DFT results

According to r2SCAN, the tetragonal LaZn3Si(112) surface [I4mm, No. 107] has an adsorption energy of whole CH4 in r2SCAN of -0.22 eV. At the r2SCAN level, the orthorhombic Fe3Al2Si4(130) surface [Cmcm, No. 63] (no spin) shows a surface energy of 2.2 J/m². According to HSE06, monoclinic MgZn7O8 [Cm, No. 8] has a volume of 12 Å³ per atom. At the r2SCAN level, NbS [Fm-3m] shows an energy of formation of -0.6 eV per atom. At the r2SCAN+rVV10 level, hexagonal InAlSe3 [P61, No. 169] shows a volume of 27 Å³ per atom. At the r2SCAN+rVV10 level, trigonal ScAgPo2 [P3m1, No. 156] shows a density of 7.55 g/cm³, an energy above competing phases of 103 meV/atom and a cohesive energy of 3.66 eV/atom. According to r2SCAN+rVV10, monoclinic Na15Ba12PdAs16 [Cm, No. 8] has a shear modulus of 24 GPa and a Young's modulus of 59 GPa. At the r2SCAN level, the (112) surface of Sr5Si2N6 [C2/c] shows a surface energy of 1.0 J/m². According to LDA, Y5Se2 [C2/c] has an energy of formation of -1.0 eV per atom. According to r2SCAN, monoclinic PtAu5 [C2/m, No. 12] has a density of 19.09 g/cm³, an energy above competing phases of 11 meV/atom, a cohesive energy of 3.79 eV/atom and a states at Fermi level of 0.31 per eV per atom. At the PBEsol level, the B2 IrAl(110) surface [Pm-3m, No. 221] shows a work function of 5.1 eV. At the r2SCAN+rVV10 level, trigonal SrCo2F6 [P-31m, No. 162] shows a volume of 14 Å³ per atom. At the r2SCAN+rVV10 level, tetragonal Sr2Bi [I4/mmm, No. 139] shows a theoretical band gap of 0.0 eV. At the r2SCAN level, tetragonal Fe5Ni3 [P4/mmm, No. 123] shows an energy of formation of 0.0 eV per atom. According to r2SCAN, the tetragonal TiMn2Al5(001) surface [I4/mmm, No. 139] (slab: large) has an adsorption energy of Cl by r2SCAN of -1.697 eV. According to r2SCAN+rVV10, the orthorhombic InBr(101) surface [Cmcm, No. 63] has a surface energy of 0.2 J/m². According to r2SCAN, the hexagonal W2AlC(10-10) surface [P63/mmc, No. 194] has a surface energy of 1.8 J/m². According to PBEsol, CoSn [P6/mmm] (elements: metals) has an energy of the cheapest swap of two unlike atoms of 4.19 eV. According to r2SCAN, cubic EuCuH3 [Pm-3m, No. 221] has a volume of 10 Å³ per atom. According to the study of adsorption in BEEF-vdW (on RPBE's structures), the tetragonal Hf2TaSi2(001) surface [P4/mbm, No. 127] (slab: large) has a spread of the adsorption energy of H over BEEF-vdW's ensemble of 0.08 eV. At the r2SCAN level, the (210) surface of Co2FeGa [Fm-3m] shows a surface energy of 2.5 J/m². According to r2SCAN, the (10-10) surface of GdPdCd [P-62m] has a surface energy of 1.1 J/m². According to r2SCAN, orthorhombic Y3Si5 [Fdd2, No. 43] has a theoretical band gap of 0.0 eV. According to r2SCAN, orthorhombic Ce3FeC3 [Cmcm, No. 63] has a bulk modulus of 106 GPa.